DFT results

an O vacancy with added 2 F near the interface of amorphous La2O3 on amorphous SiO2 (1.8 Å into the amorphous La2O3 from interface 1) was studied in HISS (remark: one site in one model; a metastable level in HSE06; includes a wider rearrangement of the stack; the same calculation in HSE06 missed its lab check), where its transition level above valence band of amorphous La2O3 (+1/0) equals 1.74 eV.
near-interface oxygen vacancy in a-La2O3/a-HfO2 (distance to interface 2 = 2.2 Å, in a-HfO2, Hf coordination number 4) was studied in HSE06 (remark: one site in one model; a metastable level; this method missed its lab check), where its transition level above valence band of amorphous La2O3 (+1/0) equals 3.22 eV, its transition level below conduction band of amorphous La2O3 (+1/0) equals 1.50 eV, its transition level above valence band of amorphous HfO2 (+1/0) equals 3.97 eV and its transition level below conduction band of amorphous HfO2 (+1/0) equals 1.59 eV.